formula  system  functional  remark  result
outward diffusive transport of C at the mixed Si–Ti termination of Ti5Si3(0001)  2.1 C atoms/nm², from its most stable site 2.15 to 4.3 Å deep to that up to 2.15 Å deep  RPBE on rescaled rev-vdW-DF2 geometries  not checked against measurements  overall barrier (without zero-point energy) 3.23 eV
ZrO2(-111) (monoclinic, fluorinated surface, 18.0 F/nm²)  ligand transfer F* + NbCl5 → Cl* + NbFCl4, which hands Cl to a top Zr atom (originally bonded to 5 F and 3 O), 1.33 nm² cell  RPBE//r2SCAN+rVV10  r2SCAN+rVV10 missed its lab check on barriers; a higher saddle may lie on the way; other bonds change too; the product has a lower form; the starting site has a lower form; the surface is metastable, as it has a lower form  overall barrier (largest rise from any state to a later one, desorption included) 1.27 eV
hydroxylated hexagonal La2O3(0001), with 10.0 OH per nm²  reaction O-H* + Hf(NMe2)4 → O-Hf(NMe2)3* + HNMe2 (first ligand exchange), 1.20 nm² cell  ωB97M-V//r2SCAN+rVV10  r2SCAN+rVV10 missed its lab check on barriers; the path ends above the lowest product, and the step's own rise may be far lower  overall barrier (largest rise from any state to a later one, desorption included) 0.74 eV
Si(110) with a monolayer of H (one on each outermost Si atom)  etch step (*Si)(*SiH)2SiH + Br(g) → (*Si)(*SiH)2Si• + HBr(g) (Br• taking H), 1.25 nm² cell  rev-vdW-DF2//r2SCAN+rVV10  r2SCAN+rVV10 missed its lab check on barriers; no saddle was found; semilocal DFT tends to lower or remove radicals' barriers  overall barrier (largest rise from any state to a later one, desorption included) 0.36 eV
inward diffusion of O at the Ti(0001) surface  1.9 O atoms/nm², from its most stable site up to 2.15 Å deep to that 2.15 to 4.3 Å deep  RPBE on rescaled rev-vdW-DF2 geometries  the same calculation in rev-vdW-DF2 missed its lab check; magnetic, but relaxed without spin; a lower route may have been missed  overall barrier (without zero-point energy) 1.46 eV
GaF3(01-12), fivefold site  ligand transfer F* + BBr3 → Br* + BFBr2, which hands Br to a top Ga atom (originally bonded to 5 F), 2.01 nm² cell  RPBE//r2SCAN+rVV10  r2SCAN+rVV10 missed its lab check on barriers; a lower path may exist; a more strongly bound state lies off this path; the saddle may be that of another motion  overall barrier (largest rise from any state to a later one, desorption included) 0.14 eV
LiF(100)  ligand transfer F* + Hacac → acac* + HF, which hands acac to a top Li atom (originally bonded to 5 F), 1.18 nm² cell  RPBE//r2SCAN+rVV10  r2SCAN+rVV10 missed its lab check on barriers; a higher saddle may lie on the way; a lower path may exist; includes a rearrangement after desorption; the barrier may be largely the molecule's release from another site; the saddle may be that of another motion  overall barrier (largest rise from any state to a later one, desorption included) 1.90 eV
outward O diffusion at NiAl(100) (Al-terminated)  1.5 O atoms/nm², from its most stable site up to 2.15 Å deep to that on the surface  RPBE on rescaled rev-vdW-DF2 geometries  not checked against measurements; run without spin, though it may be magnetic  overall barrier (without zero-point energy) 0.63 eV
outward diffusive transport of boron at the aluminum termination of θ-CuAl2(001)  1.4 B atoms/nm², from its most stable site 2.15 to 5 Å deep to that up to 2.15 Å deep  RPBE on rescaled rev-vdW-DF2 geometries  not checked against measurements  overall barrier (without zero-point energy) 0.57 eV
otherwise clean Ge(001)-2×1 in which the first atom's dimer partner is one P atom  reaction Cl* + H* → HCl(g) (recombinative desorption) at neighbouring atoms of two dimers in one row (Ge-Cl and Ge-H), 2.56 nm² cell  HSE06-D3(BJ)//r2SCAN+rVV10  r2SCAN+rVV10 missed its lab check on barriers; its electronic state is in doubt  overall barrier (largest rise from any state to a later one, desorption included) 2.11 eV
F penetration into NiSi(010) (Ni/Si termination)  axes b < a < c, 1.7 F atoms/nm², from its most stable site on the surface to that up to 2.15 Å deep  rev-vdW-DF2  not checked against measurements; the saddle leads to a state with a displaced host atom  overall barrier (without zero-point energy) 3.89 eV
near-surface diffusion of atomic N into the W(110) slab  the most weakly bound atom of an adsorbed layer of 10.5 N atoms/nm² (6 per cell), with the others left on the surface, from its most stable site on the surface to that up to 2.15 Å deep  rev-vdW-DF2  not checked against measurements; the saddle leads to a state with another adatom moved  overall barrier (without zero-point energy) 1.73 eV; zero-point correction to the barrier -0.01 eV; rate prefactor (300 °C) 7e+12 s⁻¹
surfaceward diffusion of B at RhSi(011) with the MnP structure (Si termination)  axes b < a < c, 1.3 B atoms/nm², from its most stable site up to 2.15 Å deep to that on the surface  RPBE on rescaled rev-vdW-DF2 geometries  not checked against measurements; metastable, as a structure with a displaced host atom lies lower  overall barrier (without zero-point energy) 0.65 eV
outward diffusion of F at the Si-terminated Mo3Si(110) surface  the most weakly bound atom of an adsorbed layer of 10.3 F atoms/nm² (7 per cell), with the others left on the surface, from its most stable site up to 2.15 Å deep to that on the surface  rev-vdW-DF2  not checked against measurements; the saddle leads to a state with another adatom moved  overall barrier (without zero-point energy) 0.23 eV; zero-point correction to the barrier -0.03 eV; rate prefactor (300 °C) 7.5e+12 s⁻¹
(010)-oriented β-Ga2O3 with a hydroxylated surface, 5.8 terminal and 5.8 bridge-bonded OH per nm²  reaction O-H* + ZrCl4 → O-ZrCl3* + HCl (first ligand exchange), 1.37 nm² cell  rev-vdW-DF2//r2SCAN+rVV10  r2SCAN+rVV10 missed its lab check on barriers; other bonds change too; the path ends above the lowest product, and the step's own rise may be far lower  overall barrier (largest rise from any state to a later one, desorption included) 0.88 eV
β-Si3N4(0001) with 6.0 NH2 and 6.0 NH per nm²  etch step (*N)2(*NH)Si(NH2) + HF(g) + H2O(g) → (*N)2SiF(NH2)···*NH2 + H2O(g) (HF adding across the Si-N back bond (to *NH), with H2O as the proton's relay), 1.50 nm² cell  ωB97M-V//r2SCAN+rVV10 with a CCSD(T) cluster correction  r2SCAN+rVV10 missed its lab check on barriers; a better way to the gas may need less; a lower path may exist  overall barrier (largest rise from any state to a later one, desorption included) 2.04 eV
hydroxylated anatase TiO2(001), with 4.7 terminal OH per nm²  reaction O-H* + Ti(OEt)4 → O-Ti(OEt)3* + EtOH (first ligand exchange), 1.28 nm² cell  ωB97M-V//r2SCAN+rVV10  r2SCAN+rVV10 missed its lab check on barriers; no saddle was found; other bonds change too; the barrier from the intact adsorbed state is unknown; the path ends above the lowest product, and the step's own rise may be far lower; the path is probably at a poor site  overall barrier (largest rise from any state to a later one, desorption included) 0.61 eV
N penetration into CoSi(100) (Co/Si termination)  the most weakly bound atom of an adsorbed layer of 5.1 N atoms/nm² (4 per cell), with the others left on the surface, from its most stable site up to 2.15 Å deep to that 2.15 to 4.3 Å deep  r2SCAN+rVV10 on rescaled rev-vdW-DF2 geometries  not checked against measurements; the slab may have a lower magnetic state; magnetic, but relaxed without spin; the saddle leads to a state with another adatom moved  overall barrier (without zero-point energy) 2.71 eV
outward diffusion of O at the TiN(100) surface  the most weakly bound atom of an adsorbed layer of 5.6 O atoms/nm² (4 per cell), with the others left on the surface, from its most stable site up to 2.15 Å deep to that on the surface  r2SCAN+rVV10 on rescaled rev-vdW-DF2 geometries  not checked against measurements; a host atom moved far off its site; a lower route may have been missed  overall barrier (without zero-point energy) 0.35 eV
F-terminated α-Al2O3(0001) (10.2 F/nm²)  ligand transfer F* + BCl3 → Cl* + BFCl2, which hands Cl to a top Al atom (originally bonded to 2 O and 2 F), 1.37 nm² cell  ωB97M-V//r2SCAN+rVV10  r2SCAN+rVV10 missed its lab check on barriers; a lower path may exist; a more strongly bound state lies off this path; the starting site has a lower form  overall barrier (largest rise from any state to a later one, desorption included) 0.36 eV
SiO2 (amorphous) with 2.1 × 10¹⁴ OSiMe3/cm² and 2.1 × 10¹⁴ OH/cm²  etch step (*O)3Si(OSi(CH3)3) + HF(g) + NH3(g) → (*O)2SiF(OSi(CH3)3) + *OH + NH3(g) (HF breaking the Si-O back bond, with NH3 as the proton's relay), at the Si that starts bonded to O at 1.59, O at 1.61, O at 1.65 and O at 1.65 Å, whose 1.61 Å bond breaks, 1.45 nm² cell  HSE06-D3(BJ)//r2SCAN+rVV10  r2SCAN+rVV10 missed its lab check on barriers; a better way to the gas may need less; one patch of a glass that a learned potential made; one site of one small amorphous model  overall barrier (largest rise from any state to a later one, desorption included) 1.33 eV
fluorinated wurtzite ZnO(10-10), with 11.9 F per nm²  ligand transfer F* + Sn(CH3)4 → CH3* + SnF(CH3)3, which hands CH3 to a top Zn atom (originally bonded to 4 F and 1 O), 1.34 nm² cell  RPBE//r2SCAN+rVV10  r2SCAN+rVV10 missed its lab check on barriers; a more strongly bound state lies off this path; the surface is metastable, as it has a lower form  overall barrier (largest rise from any state to a later one, desorption included) 1.68 eV
Ge(111) with a monolayer of H (one on each outermost Ge atom)  etch step (*Ge)SiI3 + H(g) → *Ge• + SiHI3(g) (H• breaking the last Si-Ge back bond, from the Si side), 1.25 nm² cell  HSE06-D3(BJ)//r2SCAN+rVV10 with a ωB97M-V cluster correction  r2SCAN+rVV10 missed its lab check on barriers; a lower path may exist; any barrier to the etchant's arrival is left out; for an etchant aimed at that atom, though a free one may go elsewhere; semilocal DFT tends to lower or remove radicals' barriers  overall barrier (largest rise from any state to a later one, desorption included) 0.61 eV
Ta(110) with 0.8×10¹⁴ Br/cm² on its terrace  etch step *Ta + *Br → TaBr(g) (the Ta is an adatom, and takes Br from the terrace), 1.23 nm² cell  r2SCAN+rVV10  not checked against measurements; a higher saddle may lie on the way; the open-shell product is less sure  overall barrier (largest rise from any state to a later one, desorption included) 7.32 eV